Calculated properties

Calculations on the band of the Hf-N stretch of N bonded to two C and Hf (mixed with the rock of CH3 bonded to N; symmetric N-C stretch of CH3 bonded to N; the higher in wavenumber of 2 such; one mode per cell) at the reacting site before the step O-Hf(C5H5)(NMe2)2* → O-HfH(C5H5)(NMe2)* + MeN=CH2 (earlier: HfCp(NMe2)3 binds at O-H and loses NMe2 as HNMe2) on α-cristobalite SiO₂(101) surface with 4.9 single silanol groups per nm² (slab model with a cell area of 1.6 nm²) with r²SCAN+rVV10 (remark: such values missed their lab check in r2SCAN+rVV10) yield a vibrational frequency in the harmonic approximation of 546 cm-1 and a harmonic wavenumber after deuteration (H → D) of 484 cm-1.